| Crystal | Space group | Case | Method | Remark | Result | measured |
|---|---|---|---|---|---|---|
| B2 CoAl | Pm3̄m, no. 221 | - | LDA (VWN) | - | DOS within ~0.2 eV of E_F 0.412 states/eV per atom; Fermi-surface average of v_F 2.975 10⁵ m/s | - |
| NbMoS₃ | P2₁/m, no. 11 | +2.25% [001]/[010] shear strain | rSCAN | - | DOS within ~0.2 eV of E_F 0.329 states/eV per atom | - |
| Sc₆CdB₂Sb | P4/mmm, no. 123 | - | DFT-PBE | - | DOS within ~0.2 eV of E_F 0.735 states/eV per atom | - |
| GeSn₇ | P4̄3m, no. 215 | - | DFT-r2SCAN | - | DOS within ~0.2 eV of E_F 0.055 states/eV per atom | - |
| NaSb | P6₃/mmc, no. 194 | wurtzite-type initial configuration | optB88-vdW | - | DOS within ~0.2 eV of E_F 0.731 states/eV per atom; energy relative to the P21/c phase 603.6 meV/atom | - |
| RuCo₂ | Amm2, no. 38 | - | MS2 | doubtful: the cell isn't fully relaxed | DOS within ~0.2 eV of E_F 1.117 states/eV per atom; electron spin polarization in an energy window around E_F -4.46 %; largest local spin magnetic moment μ_spin 1.831 μ_B | - |
| CdIn2SnO6 | P-6m2 | - | PBE+D3 | - | DOS within ~0.2 eV of E_F 0.101 states/eV per atom | - |
| TiMoN | I4₁md, no. 109 | - | MS2 | - | DOS within ~0.2 eV of E_F 0.845 states/eV per atom | - |
| KGdIr₂Se₆ | P4/mmm, no. 123 | (001) plane strained biaxially by +1.2% | DFT-PBE | - | DOS within ~0.2 eV of E_F 0.761 states/eV per atom; electron spin polarization in an energy window around E_F -2.07 %; average in-plane stress (tensile positive) 1.073 GPa | - |
| hexagonal WC | - | - | DFT (LDA) | - | DOS within ~0.2 eV of E_F 0.148 states/eV per atom; modulus of rigidity (Hill average) 301.5 GPa; Young's modulus (Voigt–Reuss–Hill average) 730.8 GPa; C11 754.3 GPa; C12 253.3 GPa; C13 199.1 GPa | shear modulus = 270 GPa (298 K), Young's modulus = 695 GPa, C11 = 720 GPa (single crystal), C12 = 254 GPa (single crystal), C13 = 267 GPa (single crystal) |
| Lu | P63/mmc | +2% biaxial strain in the (0001) plane | DFT-PBEsol | - | DOS within ~0.2 eV of E_F 1.580 states/eV per atom; Fermi-surface average of v_F 3.342 10⁵ m/s; ΔE vs. the undeformed cell 7.274 meV/atom; average in-plane stress (tensile positive) 2.241 GPa | - |
| CuSnO3 | R-3 | - | TPSS | not the ground state | DOS within ~0.2 eV of E_F 0.860 states/eV per atom; largest local spin magnetic moment μ_spin 0.613 μ_B | - |
| AuAlPI | R3m, no. 160 | in the unit cell of AuAlPBr | rev-vdW-DF2 | - | DOS within ~0.2 eV of E_F 0.395 states/eV per atom; Fermi-surface average of v_F 4.856 10⁵ m/s | - |
| FePtNi | P3m1, no. 156 | +2% equibiaxial strain in (0001), other strain components zero | DFT-PBEsol | - | DOS within ~0.2 eV of E_F 0.909 states/eV per atom; Fermi-surface average of v_F 3.868 10⁵ m/s; electron spin polarization in an energy window around E_F -58.98 %; largest local spin magnetic moment μ_spin 2.867 μ_B; ΔE vs. the undeformed cell 15.42 meV/atom; average in-plane stress (tensile positive) 10.09 GPa | - |
| PMnO₃ | P4mm, no. 99 | P = 5 GPa | DFT-PBE | - | DOS within ~0.2 eV of E_F 0.404 states/eV per atom; electron spin polarization in an energy window around E_F 6.46 %; largest local spin magnetic moment μ_spin 2.611 μ_B | - |
| Ba₂BiPbS₆ | C2/m, no. 12 | - | DFT-PBE | - | DOS within ~0.2 eV of E_F 0.512 states/eV per atom | - |
| GaAl₂N₂As | P3m1, no. 156 | - | DFT-PBE | - | DOS within ~0.2 eV of E_F 0.189 states/eV per atom | - |
| Ni2CuSn | F-43m | at 2 GPa | DFT-PBE | - | DOS within ~0.2 eV of E_F 0.567 states/eV per atom; Fermi-surface average of v_F 6.067 10⁵ m/s | - |
| rocksalt ZrN | Fm3̄m, no. 225 | uniaxial strain ∥ [110]: -0.8% | DFT (LDA) | - | DOS within ~0.2 eV of E_F 0.324 states/eV per atom; Fermi-surface average of v_F 10.33 10⁵ m/s | - |
| HfVN2 | P-6m2 | +2.4% biaxial strain in the (0001) plane, other dimensions held | DFT (LDA) | - | DOS within ~0.2 eV of E_F 0.521 states/eV per atom; Fermi-surface average of v_F 3.138 10⁵ m/s; ΔE vs. the undeformed cell 23.91 meV/atom; average in-plane stress (tensile positive) 15.56 GPa | - |
| BaNi₂PAs | I4mm, no. 107 | - | DFT-PBEsol | - | DOS within ~0.2 eV of E_F 0.739 states/eV per atom | - |
| RuPdNi₂Ge₄ | Pm, no. 6 | - | DFT-PBE | - | DOS within ~0.2 eV of E_F 0.354 states/eV per atom | - |
| Ni4SiGe3 | Pm | +2.4% shear strain between [001] and [010] | DFT-r2SCAN | - | DOS within ~0.2 eV of E_F 0.272 states/eV per atom; ΔE vs. the undeformed cell 2.119 meV/atom; tangential stress 2.151 GPa | - |
| Cd₃Zn₃C₂Te₂ | Cmm2, no. 35 | - | DFT (LDA) | - | DOS within ~0.2 eV of E_F 0.247 states/eV per atom | - |